First-principles data

Within DD-PBE0 on HSE06 geometries, Mn on Ga's site in wurtzite GaN (space group P63mc) (charge +1, spin 3/2, about Cs symmetry, nucleus: Ga with 4 N at 1.93 to 2.01 Å, 3.21 Å from the atom with the most spin) (remark: the isotropic part lacks core polarization) is found to have a ⁶⁹Ga isotropic hyperfine coupling of 17.3 MHz and a b(⁶⁹Ga) (axial hf term, A∥ = a + 2b) of 1.16 MHz.